Simulation summary

Task: estimate the DFT-PBEsol result for LiLaGeSe<sub>4</sub> (No. 4).
Answer: net moment 0.0 μB/atom

Q: What does DFT-r2SCAN give for BiGaO<sub>3</sub> (No. 7)?
A: The net moment is 0.0 μB/atom.

Task: estimate the DFT-r2SCAN result for Ca<sub>2</sub>AuSb (No. 225).
Answer: net moment 0.0 μB/atom

Q: What does DFT-PBE give for CaCd<sub>3</sub> (No. 221)?
A: The net moment is 0.0 μB/atom.

Task: estimate the r2SCAN+D4 result for TiSiAs<sub>4</sub>O<sub>14</sub> (No. 5).
Answer: net moment 0.0 μB/atom

Task: estimate the vdW-DF-cx result for ZrBrCl (No. 164).
Answer: net moment 0.0 μB/atom

Task: estimate the r2SCAN+rVV10 result for ZnBe<sub>2</sub>(BO<sub>3</sub>)<sub>2</sub> (No. 2).
Answer: net moment 0.0 μB/atom

Q: What does DFT (LDA) give for TlTeO<sub>2</sub>F (No. 8)?
A: The net moment is 0.0 μB/atom.

Task: estimate the DFT-r2SCAN result for Th<sub>2</sub>RhAu (No. 225).
Answer: net moment 0.0 μB/atom

Task: estimate the DFT-r2SCAN result for Li<sub>2</sub>InSbS<sub>4</sub> (No. 13).
Answer: net moment 0.0 μB/atom

Q: What does DFT-r2SCAN give for NaPt<sub>3</sub>AlGe (No. 44)?
A: The net moment is 0.0 μB/atom.

Task: estimate the r2SCAN+rVV10 result for CsSrI3 (R-3c).
Answer: net moment 0.0 μB/atom